Simulation summary

formula	symmetry	case	expt.	theory	remark	result
scandium yttrium nitride ScYN2	P4/mmm, no. 123	fixed ScInN2 cell	-	DFT-LDA	-	elastic tensor component C44 149.1 GPa
spinel ZFO	Fd-3m, no. 227	FM ordering	ZnFe2O4 (Fd-3m): formation enthalpy = -281.7 kcal/mol (298 K)	DFT (PBEsol)	-	E_f -1.27 eV per atom
molybdenum aluminum nitride MoAlN	P4/nmm, no. 129	-	-	BLYP	-	density of electronic states g(E) within roughly 0.2 eV on either side of the Fermi level 0.448 states/eV per atom
GeSi2	P-3m1, no. 164	under biaxial strain of -1% in the (0001) plane	-	DFT-LDA	without LO-TO splitting	ω_max(Γ) 505 cm⁻¹